Calculated properties

compound	symmetry	case	functional	remark	result
otherwise pristine AlN(11$\bar{2}$0) surface	-	reaction H2O(g) + C2H5* → OH* + C2H6(g) (exchange with a surface group; the molecule's H atom bonds to the surface group's C atom, and the rest of the molecule stays on the surface) at a surface Al atom, a neighbouring N bears H, 1.07 nm² cell	r2SCAN+rVV10	its k-points omit Γ, so the gap may be too wide	highest occupied level of the slab (before the step, relative to vacuum) -5.60 eV; lowest unoccupied level of the slab (before the step, relative to vacuum) -2.32 eV; highest occupied level of the slab (after the step, with any gaseous product gone, relative to vacuum) -5.98 eV; lowest unoccupied level of the slab (after the step, with any gaseous product gone, relative to vacuum) -2.42 eV
homogeneous gas reaction in which TiH$_2$Cl$_2$ and BH$_3$ swap ligands to yield TiH$_3$Cl and BH$_2$Cl	-	-	collision-limit rate theory on ωB97M-V//ωB97X-D3(BJ)	not checked against measurements; no saddle was found, and the real rate may be far lower; the pair may be trapped as a complex	log10 of an upper bound on the rate constant in cm³ molecule⁻¹ s⁻¹ (100 °C, high-pressure limit) -23.4; log10 of an upper bound on the rate constant in cm³ molecule⁻¹ s⁻¹ (200 °C, high-pressure limit) -20.2; log10 of an upper bound on the rate constant in cm³ molecule⁻¹ s⁻¹ (300 °C, high-pressure limit) -18.2; log10 of an upper bound on the rate constant in cm³ molecule⁻¹ s⁻¹ (400 °C, high-pressure limit) -16.8
bare β-Ga2O3(010)	-	C atom (bonded to O and Mo; one of 5 alike) of intact adsorbed Mo(CO)6, coverage 0.73 per nm²	HSE06 ΔSCF on r2SCAN+rVV10 geometries	not checked against measurements; the surface is metastable, as it has a lower form; less sure, as electrons probably drifted into a level that the hole pulls down	core-level C 1s binding-energy shift (relative to C bonded to O and Mo in gaseous hexacarbonylmolybdenum) 0.10 eV
MgAl2O4	Fd-3m	spinel structure, in tension along [111], other stresses relaxed	RPBE	-	true tensile stress (at 1% tensile strain) 3.27 GPa; true tensile stress (at 2.5% tensile strain) 8.08 GPa; true tensile stress (at 5% tensile strain) 15.7 GPa; true tensile stress (at 7.5% tensile strain) 22.8 GPa; true tensile stress (at 10% tensile strain) 29.1 GPa; true tensile stress (at 12.5% tensile strain) 34.2 GPa
Co	Fm$\bar{3}$m	substitutional Y atom	RPBE	this method missed its lab check	change in formation energy at a hydrostatic volume change of -1.5% 265 meV; change in formation energy at a hydrostatic volume change of +1.5% -260 meV; change in formation energy at -2% biaxial strain in the (111) plane 510 meV; change in formation energy at +2% biaxial strain in the (111) plane -507 meV; change in formation energy at -1% strain under uniaxial stress along [100] 47 meV; change in formation energy at +1% strain under uniaxial stress along [100] -48 meV
reaction Ru(dmpd)2(g) + H2(g) → Ru(s) + 2 Hdmpd(g)	-	Hdmpd: 2,4-dimethyl-1,3-pentadiene, dmpd: 2,4-dimethylpentadienyl	r2SCAN+rVV10//rev-vdW-DF2	this method missed its lab check, putting depositions too far uphill	electronic reaction energy -1.20 eV; reaction free energy with each gas at 1 bar (200 °C) -1.61 eV; reaction free energy with each gas at 1 bar (300 °C) -1.74 eV; reaction free energy with each gas at 1 bar (400 °C) -1.85 eV
aqueous-phase Si–N bond cleavage by H2O in the silicon nitride model cluster SiF$_3$-NHSiF$_3$	-	3 further explicit waters, in pure water, associative path	r2SCAN-D4/SMD//B3LYP-D4	this method missed its lab check; the change with temperature is unreliable; ωB97M-V's Si-N barriers are far below those from measured etch rates	log10 of the Eyring rate per bond in s⁻¹ (80 °C, in pure water) 8.5; log10 of the Eyring rate per bond in s⁻¹ (160 °C, in pure water) 8.1
a-InGaZnO (In:Ga:Zn = 1:2:1)	-	Ga atom (bonded to 5 O; 3.49 Å from the defect) at interstitial H (charge +1; as a hydroxyl; nearest metals Zn at 2.4 Å, Ga at 2.5 Å, In at 2.7 Å, Zn at 2.8 Å and Zn at 2.9 Å)	r²SCAN	such values missed their lab check; a learned potential made the glass; the sign means little, as η is near 1	quadrupole coupling C_Q of ⁷¹Ga -13.7 MHz; field-gradient asymmetry η 0.91
amorphous In-Zn-O with In:Zn = 2:1	-	O atom (bonded to 3 In and 1 Zn; 2.74 Å from the defect) at an O vacancy holding two H (charge 0; as two H on metals; the missing O was bonded to 3 In and 1 Zn; nearest metals In at 2.0 Å, In at 2.1 Å, In at 2.4 Å, Zn at 2.7 Å and In at 3.3 Å)	HSE06 on r2SCAN geometries	such values missed their lab check; a learned potential made the glass	quadrupole coupling C_Q of ¹⁷O 2.16 MHz
La substituting for Mo in amorphous MoN	-	mean over sites	RPBE on r2SCAN geometries	not checked against measurements; a learned potential made the glass; some hops differ from the host atom's; sites were chosen for an easy hop of the host's atom	binding energy to a neighbouring Mo vacancy (positive if they attract) 1.72 eV
amorphous In-Ga oxide (In:Ga = 2:1)	-	metal atom (of those within 4 Å) whose 1s level changes most at an O vacancy (charge +2)	LAK ΔSCF on r2SCAN geometries	not checked against measurements; a learned potential made the glass; some sites include a lasting rearrangement of the glass	scatter (1σ) of the core-level In 3d binding-energy shift (over 21 sites where that is In) 0.35 eV
uncharged 180° domain wall in an SnS-type monolayer of PbGeSe$_2$ (Ge and Se above, Pb and Se below)	-	started on a row with an upper metal, two walls per 10 cells	LDA	not checked against measurements; the wall may be at a saddle, and functionals differ widely	wall energy (negative if stripes are preferred) 35.88 meV/Å; wall width (from the steepest gradient between rows) 6.5 Å; peak polar displacement between the walls as a share of the uniform layer's 1.08
clean Rh(111) single-crystal surface	-	ordered monolayer of the amine C12H27N (R-NH2 → RNH2*, R = dodecyl)	r2SCAN+rVV10 on rev-vdW-DF2 geometries	not checked against measurements; a small difference, which magnifies errors	reaction energy per added molecule (on going from 4.02 to 4.60 per nm², negative if favourable) -0.9 eV; reaction energy per added molecule (on going from 4.60 to 5.36 per nm², negative if favourable) -1.3 eV
θ-Al$_2$O$_3$	C2/m	Mo hopping between interstitial positions, path: the lowest for long-range travel along one line, charge +2	r²SCAN	a rival form or path lies close; not checked against measurements	migration volume (positive if pressure raises the barrier) 2.7 Å³
Ir	Fm$\bar{3}$m	one argon atom captured by a single vacancy, Ar next to 12 Ir	r²SCAN	-	Bader charge of Ar -0.08 e; Bader volume of Ar 12.6 Å³
wz-AlN containing Mg and Zr at overall cation-site fractions of 25% and 25%, with the dopants arranged in unbroken columns along [0001]	-	stress-free, Al24Mg12Zr12N48 cell, uniform polarization reversal through the layered hexagonal structure	LDA	not checked against measurements	switching barrier 35.7 meV per formula unit; energy of the reversed state relative to the start, with the dopants left in place -1.8 meV per formula unit; spontaneous polarization (half the charge switched along c) 89.8 μC/cm²